First-principles data

Compound; System; Functional; Remark; Quadrupole coupling C_Q of ⁷¹Ga [MHz]; Field-gradient asymmetry η
low-density non-crystalline InGaZnO4 (mass density 4.75 g/cm³); Ga atom (bonded to 4 O at 1.83 to 1.86 Å) (the higher in coupling of 2 such), defect-free, melt-quenched sample 8; r²SCAN; "such values missed their lab check; a learned potential made the glass"; -7.1; 0.87